Simulation summary

We ran ωB97M-V//ωB97X-D3(BJ) on cleavage of the CrBr3–O bond in gas-phase CrOBr3 (remark: not checked against measurements; unsure, as CCSD(T) disagrees) and found that its bond dissociation energy at 0 K is 3.61 eV.
When the gas-phase dissociation Zr(NEt2)2 → Zr(NEt2) + NEt2 is calculated with ωB97M-V//ωB97X-D3(BJ) (remark: not checked against measurements; a ground state's spin is unsure; spin-contaminated), the bond dissociation energy at 0 K is 3.78 eV.
We ran CCSD(T)//ωB97X-D3(BJ) on YO(OH) → YO + OH (gas phase) (remark: not checked against measurements) and found that its bond dissociation energy at 0 K is 4.56 eV.
When cleavage of the CoI–I bond in gas-phase CoI2 is calculated with CCSD(T)//ωB97X-D3(BJ) (remark: not checked against measurements; includes a large, rough spin-orbit shift), the bond dissociation energy at 0 K is 2.99 eV.
When the gas-phase dissociation SiMe3(NMe2) → SiMe2(NMe2) + CH3 is calculated with CCSD(T)//ωB97X-D3(BJ) (remark: not checked against measurements), the bond dissociation energy at 0 K is 3.86 eV.
When the gas-phase dissociation AuMe(CO) → Au(CO) + CH3 is calculated with ωB97M-V//ωB97X-D3(BJ) (remark: not checked against measurements), the bond dissociation energy at 0 K is 3.49 eV.
We ran B2GP-PLYP-D3(BJ)//ωB97X-D3(BJ) on the gas-phase dissociation LaOBr → LaBr + O (remark: not checked against measurements; a ground state's spin is unsure) and found that its bond dissociation energy at 0 K is 7.61 eV.
We ran CCSD(T)//ωB97X-D3(BJ) on cleavage of the SbHCl–Cl bond in gas-phase SbHCl2 (remark: not checked against measurements) and found that its bond dissociation energy at 0 K is 3.27 eV.
When the gas-phase dissociation Hf(GeH3)Cl3 → HfCl3 + GeH3 is calculated with PBE0-D3(BJ)//ωB97X-D3(BJ) (remark: not checked against measurements), the bond dissociation energy at 0 K is 2.62 eV.
When the gas-phase dissociation SeH(NEtMe) → SeH + NEtMe is calculated with B2GP-PLYP-D3(BJ)//ωB97X-D3(BJ) (remark: not checked against measurements), the bond dissociation energy at 0 K is 1.98 eV.
When the gas-phase dissociation Si(tBu)F2 → Si(tBu)F + F is calculated with r²SCAN-D4//ωB97X-D3(BJ) (remark: not checked against measurements), the bond dissociation energy at 0 K is 5.52 eV.
When the gas-phase dissociation Ge(OMe)3 → Ge(OMe)2 + OCH3 is calculated with ωB97M-V//ωB97X-D3(BJ) (remark: not checked against measurements), the bond dissociation energy at 0 K is 1.39 eV.
When cleavage of the NbFCl3–F bond in gas-phase NbF2Cl3 is calculated with B2GP-PLYP-D3(BJ)//ωB97X-D3(BJ) (remark: not checked against measurements), the bond dissociation energy at 0 K is 4.79 eV.
We ran CCSD(T)//ωB97X-D3(BJ) on cleavage of the CFI2–F bond in gas-phase CF2I2 (remark: not checked against measurements) and found that its bond dissociation energy at 0 K is 4.68 eV.
We ran B2GP-PLYP-D3(BJ)//ωB97X-D3(BJ) on the gas-phase dissociation CH2ClCH2Cl → CH2ClCHCl + H (parent molecule: 1,2-dichloroethane) (remark: not checked against measurements) and found that its bond dissociation energy at 0 K is 4.04 eV.
We ran B2GP-PLYP-D3(BJ)//ωB97X-D3(BJ) on the gas-phase dissociation OEt → C2H5 + O (parent molecule: ethoxyl radical) (remark: not checked against measurements; a structure keeps a stray imaginary mode) and found that its bond dissociation energy at 0 K is 3.83 eV.